First-principles data

[TASK] O vacancy near the interface of SiO2 on relaxed Si0.25Ge0.75(001), a-SiO2 side, 2.9 Å from interface 2, site with 2 Si nearest neighbors (remark: one site in one model; one charge is only metastable; the same calculation in HSE06 missed its lab check): transition level above valence band of Si0.25Ge0.75 (+2/+1) = -0.67 eV, transition level above valence band of Si0.25Ge0.75 (+2/0) = -1.99 eV, transition level above valence band of Si0.25Ge0.75 (+1/0) = -3.30 eV